Computed values

RPBE//rev-vdW-DF2 run on elementary step SiCHCH2* + * → CH2CH* + Si* on Cu(111) (remark: the saddle has no imaginary mode on a rigid slab) finished: forward activation barrier from the adsorbed reactant = 1.40 eV
RPBE//rev-vdW-DF2 run on elementary step Al(CH3)F2* + * → Al(CH3)F* + F* on Mo(111) finished: forward activation barrier from the adsorbed reactant = 0.72 eV, energy of the activated complex relative to the reactant in the gas phase = -1.42 eV
r2SCAN+rVV10//rev-vdW-DF2 run on decomposition of SiHF2* into SiF2* and H* over Si/Ti-terminated TiSi2(131) in the C54 phase (lattice constants ordered a < b < c) (remark: the same calculation in rev-vdW-DF2 missed its lab check) finished: forward activation barrier from the adsorbed reactant = 0.66 eV
optB88-vdW//rev-vdW-DF2 run on elementary step CNH* + * → CN* + H* on Al3Ta(110) with Al termination (remark: the same calculation in rev-vdW-DF2 missed its lab check) finished: forward activation barrier from the adsorbed reactant = 1.03 eV
r2SCAN+rVV10//rev-vdW-DF2 run on the reaction Ru(Me-amd)2(CO)* → Ru(Me-amd)(CO)* + Me-amd* on Ru/Si-terminated CsCl-type RuSi(110), Me-amd: N,N'-dimethylacetamidinate (remark: the same calculation in rev-vdW-DF2 missed its lab check) finished: forward activation barrier from the adsorbed reactant = 0.65 eV
RPBE//rev-vdW-DF2 run on splitting of surface-bound SiIN(C(CH3)(NCH3))(CH3) into surface-bound SiN(C(CH3)(NCH3))(CH3) and one I adatom on the CoSi2(111) slab terminated by silicon finished: forward activation barrier from the adsorbed reactant = 0.71 eV
r2SCAN+rVV10//rev-vdW-DF2 run on the reaction Sc(CH3CH(CH2)CH3)Cp2* → Sc(CH3C(CH2)CH3)Cp2* + H* on Al/Sc-terminated Al3Sc(111) (remark: the same calculation in rev-vdW-DF2 missed its lab check; a pose with a barely broken bond is lower) finished: forward activation barrier from the adsorbed reactant = 0.57 eV
optB88-vdW//rev-vdW-DF2 run on elementary step RuF2* + * → RuF* + F* on Ru(0001) (remark: the same calculation in rev-vdW-DF2 missed its lab check) finished: forward activation barrier from the adsorbed reactant = 0.15 eV
RPBE//rev-vdW-DF2 run on splitting of the adsorbed aluminum acetylacetonate complex Al(acac)Cl2 into surface-bound Al(acac)Cl and Cl species on NiAl(110) terminated by a mixed Al–Ni plane, acac: acetylacetonate (remark: the reactant is unbound in this method, so this means little; the top lies below the separated reactants or products) finished: forward activation barrier from the adsorbed reactant = -0.01 eV
optB88-vdW//rev-vdW-DF2 run on the reaction Ti(NH3)F3* → Ti(NH3)F2* + F* on N/Ti-terminated TiN(100) (remark: the same calculation in rev-vdW-DF2 missed its lab check) finished: forward activation barrier from the adsorbed reactant = 1.10 eV
optB88-vdW//rev-vdW-DF2 run on the reaction Al(CH3)(Cp)* → Al(CH3)* + (Cp)* on Al-terminated Al3Ti(110) (remark: the same calculation in rev-vdW-DF2 missed its lab check) finished: forward activation barrier from the adsorbed reactant = 0.24 eV
optB88-vdW//rev-vdW-DF2 run on formation of cyclo[CH2CH2CHCHCH]* and H* from cyclo[CH2CH2CH2CHCH]* on the RhAl(110) facet with Al/Rh termination (remark: the same calculation in rev-vdW-DF2 missed its lab check) finished: forward activation barrier from the adsorbed reactant = 0.90 eV, energy of the activated complex relative to the reactant in the gas phase = -0.24 eV